formula  space group  system  theory  average nearest-neighbor distance [Å]  film thickness t from the outermost nuclear positions [Å]  smallest interatomic separation [Å]
CuO  P42/mmc, #131  (101) surface plane, 5.1 Å film  GGA-PBE  1.856  3.557  1.829